formula; symmetry; case; functional; remark; result
clean molybdenum (110) surface; -; "MoO2Cl2 adsorbed on a full inhibitor layer of diethyl sulfide (bound by Et2S → C2H5S* + C2H5*; 2.6 per nm²), lateral cell area: 1.54 nm²"; optB88-vdW//r²SCAN+rVV10; "not checked against measurements; the inhibitors move aside, over an unknown barrier"; molecular adsorption energy, E(surface + molecule) − E(surface) − E(molecule) -3.49 eV
gas-phase dissociation MoCp(CO)2(NO)⁻ → MoCp(CO)2 + NO⁻; -; -; ωB97M-V//ωB97X-D3(BJ); not checked against measurements; dissociation energy D_0 3.83 eV
zinc-blende SiGe; F-43m; B on Si's site next to a vacancy of Si, an ordered alloy, charge -1, spin 1, about Cs symmetry, nucleus: Si with 4 Ge at 2.40 to 2.41 Å, 6.19 Å from the atom with the most spin, mean of 2 alike; r²SCAN on HSE06 geometries; the isotropic part lacks core polarization; "isotropic HFCC of ²⁹Si -6.68 MHz; ²⁹Si anisotropic HFCC A_aniso (A∥ = A_iso + 2A_aniso) -1.17 MHz"
InGaZnO4 in the amorphous state; -; "O atom (bonded to 2 Ga and 1 Zn; 3.50 Å from the defect) at interstitial H (charge -1; as a hydroxyl; nearest metals Zn at 2.3 Å, Ga at 2.4 Å, Zn at 2.6 Å, Ga at 2.7 Å and Zn at 2.7 Å)"; r²SCAN; "such values missed their lab check; a learned potential made the glass; the structure isn't a minimum in HSE06; it may ionize in a larger cell; metals trap two of the electrons, and in HSE06 such forms are almost never as stable as charge +1; includes a lasting rearrangement of the glass"; "C_Q (e²qQ/h) of ¹⁷O 4.90 MHz; electric-field-gradient (EFG) asymmetry η 0.67"